First-principles data

a learned potential, quasi-harmonic to first order, on a structure that the potential relaxed and DFT didn't run on MoCr2SrBa2O9 (No. 194) finished: orientationally averaged coefficient of linear thermal expansion α at 300 K from a machine-learned interatomic potential = 9.7 ppm/°C, mean linear thermal expansion coefficient from 300 to 1000 K predicted by a machine-learning potential = 11.0 ppm/°C, average Grüneisen parameter at 300 K from a machine-learning potential = 1.63, thermal pressure coefficient αK_T at 300 K (MLIP) = 4.19 MPa/K, axial thermal expansivity along a at T = 300 K using a machine-learned force field = 10.3 ppm/°C, linear thermal expansion coefficient along the b axis at 300 K from a machine-learned potential = 10.3 ppm/°C
r2SCAN meta-GGA run on LiCa3Al6O12 (Cmm2) finished: crystal density = 2.19 g cm⁻³, energy above the lowest-energy combination of other phases = 88 meV atom⁻¹, cohesive energy of the solid = 6.00 eV/atom
G0W0 from r2SCAN run on AlZn4Cu5 (No. 166), start: r²SCAN finished: excited-electron lifetime at 2 eV from one-shot GW = 26.5 fs, λ_IMFP of electrons at an energy of 2 eV (G0W0) = 27.1 nm, G0W0 hole lifetime at 2 eV = 15.8 fs, hole λ_inel (2 eV, G₀W₀) = 11.0 nm, λ_IMFP of electrons at an energy of 5 eV (G0W0) = 5.0 nm
r2SCAN meta-GGA run on BeZnTe2 (No. 122) finished: ion-clamped dielectric constant (r²SCAN) = 7.38
r2SCAN meta-GGA run on SnGe5O12 (No. 162) finished: magnetization M = 0.00 μ_B/atom
PBE0 run on TaCs3O4 (No. 215) finished: formation enthalpy = -2.22 eV/atom
r2SCAN meta-GGA run on Mg4SnAs2Se3 (I-4m2), temperature: 300 finished: c-axis lattice thermal conductivity at 300 K from the Boltzmann transport equation with r2SCAN = 8.67 W/m·K
r2SCAN meta-GGA run on Zn4Rb3As4Br (No. 38) finished: crystal density = 4.32 g cm⁻³, energy above the lowest-energy combination of other phases = 54 meV atom⁻¹, cohesive energy of the solid = 2.39 eV/atom, density of states at the Fermi energy = 0.09 per eV per atom
r2SCAN+rVV10 run on 2H-AlP(11-20) surface finished: surface energy = 1.07 J/m²
r2SCAN meta-GGA run on SnPdMg(0001) surface (No. 166) finished: surface energy = 0.90 J/m²
r2SCAN meta-GGA run on GaK3O3(0001) surface (No. 176) finished: ionization potential = 4.46 eV
r2SCAN meta-GGA run on CuKTe4 (No. 19) finished: magnetization M = 0.00 μ_B/atom